Formula & Space group & Case & Method & Remark & Result \\
\hline
wurtzite AlN & P63mc & Sr on Al's site, net spin 3 μB at charge +2 and 2 μB at charge +1, in a metastable form at charge +1 & DFT-HSE06 & the spin is unsure; the carrier changes its orbital on the way; such barriers missed their lab check, and real ones can be far lower & hole capture barrier E_b (classical, CCD, initial charge state q = +1) 0.09 eV; Marcus hole-capture barrier, q = +1 0.07 eV \\
monoclinic HfO2 & P21/c & interstitial H next to interstitial O, net spin 1 μB at charge -2 and 0 μB at charge -3, in a metastable form at charge -2 & HISS & one charge is never the lowest (negative U); the pair isn't bound at some charges; such barriers missed their lab check, and real ones can be far lower & classical e⁻ capture barrier (CCD curve crossing, q_initial = -2) 0.11 eV; Marcus activation energy for electron capture by the defect in charge state -2 0.19 eV \\
alpha-aluminum(III) oxide & R-3c & Ta in an interstitial position, M_tot = 2 μ_B at q = +1, M_tot = 1 μ_B at q = 0 & DD-r2SCAN & from an extrapolated curve; such barriers missed their lab check, and real ones can be far lower & classical e⁻ capture barrier (CCD curve crossing, q_initial = +1) 0.14 eV \\
β-trisilicon tetranitride & - & complex of Al at the Si position and H in an interstitial position, total spin moment of 0 μB in the 0 charge state and 1 μB in the -1 charge state, with a metastable structure in the -1 charge state & HISS & one charge is never the lowest (negative U); from an extrapolated curve; such barriers missed their lab check, and real ones can be far lower & classical e⁻ capture barrier (CCD curve crossing, q_initial = 0) 0.28 eV; Marcus activation energy for electron capture by the defect in charge state 0 0.31 eV \\
monoclinic zirconium(IV) oxide & P21/c & Sr at the Zr position, M_tot = 1 μ_B at q = +1, M_tot = 0 μ_B at q = 0 & DFT-HSE06 & the same atoms are lower as another defect; the host also self-traps holes; from an extrapolated curve; such barriers missed their lab check, and real ones can be far lower & hole capture barrier E_b (classical, CCD, initial charge state q = 0) 0.04 eV; Marcus hole-capture barrier, q = 0 0.05 eV \\
hafnium zirconate & Pc & Rh at the Hf position, M_tot = 0 μ_B at q = -1, M_tot = 1 μ_B at q = -2 & DD-r2SCAN & a lower electronic state was found; from an extrapolated curve; such barriers missed their lab check, and real ones can be far lower & classical e⁻ capture barrier (CCD curve crossing, q_initial = -1) 0.17 eV \\
4H-SiC & P63mc & interstitial C next to interstitial C, net spin 0 μB at charge +2 and 1 μB at charge +1 & DFT-r2SCAN & from an extrapolated curve; such barriers missed their lab check, and real ones can be far lower & classical e⁻ capture barrier (CCD curve crossing, q_initial = +2) 1.88 eV \\
anatase titanium(IV) oxide & - & Mg at the Ti position, M_tot = 2 μ_B at q = +2, M_tot = 1 μ_B at q = +1 & DD-r2SCAN & the same atoms are lower as another defect; from an extrapolated curve; such barriers missed their lab check, and real ones can be far lower & classical e⁻ capture barrier (CCD curve crossing, q_initial = +2) 0.52 eV; Marcus activation energy for electron capture by the defect in charge state +2 0.61 eV \\
wurtzite zinc monoxide & - & complex of Ga at the Zn position and an O vacancy, total spin moment of 0 μB in the +3 charge state and 1 μB in the +2 charge state, with a metastable structure in the +3 charge state & HISS & one charge is never the lowest (negative U); the pair isn't bound at some charges; from an extrapolated curve; such barriers missed their lab check, and real ones can be far lower & classical e⁻ capture barrier (CCD curve crossing, q_initial = +3) 0.04 eV; Marcus activation energy for electron capture by the defect in charge state +3 0.02 eV; Marcus hole-capture barrier, q = +2 0.02 eV \\
zinc-blende GaAs & F-43m & Be on Ga's site next to a vacancy of Ga, net spin 2 μB at charge -2 and 1 μB at charge -3 & DFT-HSE06 & the pair isn't bound at some charges; from an extrapolated curve; such barriers missed their lab check, and real ones can be far lower & classical e⁻ capture barrier (CCD curve crossing, q_initial = -2) 0.20 eV \\